Simulation summary

When Zn2Ga3 (I4/mmm) is calculated with vdW-DF-cx, the density ρ is 6.85 g/cc, the E_hull (compound itself excluded from the hull) is 41 meV per atom and the DOS at the Fermi level is 0.36 per eV per atom. We ran r2SCAN meta-GGA on Co5Be3GeSi (R3m) and found that its density ρ is 7.40 g/cc, its E_hull (compound itself excluded from the hull) is 4 meV per atom, its cohesive energy per atom is 4.69 eV atom⁻¹ and its DOS at the Fermi level is 0.19 per eV per atom. We ran r2SCAN+rVV10 on NaTlO2 (I-42d) and found that its density ρ is 6.99 g/cc, its E_hull (compound itself excluded from the hull) is 143 meV per atom and its cohesive energy per atom is 3.42 eV atom⁻¹. We ran DFT (PBEsol) on Zr2MoN2 (I4/mmm) and found that its density ρ is 7.92 g/cc, its E_hull (compound itself excluded from the hull) is 183 meV per atom and its DOS at the Fermi level is 0.57 per eV per atom. When Ca2Ni15Sb2 (R-3m) is calculated with r2SCAN meta-GGA, the density ρ is 7.89 g/cc, the E_hull (compound itself excluded from the hull) is 228 meV per atom, the cohesive energy per atom is 4.15 eV atom⁻¹ and the DOS at the Fermi level is 0.86 per eV per atom. When NaLa3O4 (I4132) (no spin) is calculated with r2SCAN meta-GGA, the density ρ is 6.39 g/cc, the cohesive energy per atom is 5.94 eV atom⁻¹ and the DOS at the Fermi level is 0.359 per eV per atom. We ran r2SCAN meta-GGA on Sc3SiSe2 (Immm) and found that its density ρ is 4.33 g/cc, its E_hull (compound itself excluded from the hull) is -1 meV per atom, its cohesive energy per atom is 5.17 eV atom⁻¹ and its DOS at the Fermi level is 0.32 per eV per atom. We ran r2SCAN meta-GGA on AgGaSnSiP4 (P-42c) and found that its density ρ is 4.35 g/cc, its E_hull (compound itself excluded from the hull) is 27 meV per atom and its cohesive energy per atom is 3.60 eV atom⁻¹.